## H₂Hf (Fm-3m), keeping the TiH₂ lattice
DFT (PBE) results
lowest q = 0 optical phonon frequency ν_opt (minus sign if imaginary): 1418 cm⁻¹

## CdHg₆Se₂Te₅ (R3m)
PW91 results
remark: doubtful: it includes the strain energy of another functional's geometry
formation energy: -0.2 eV/atom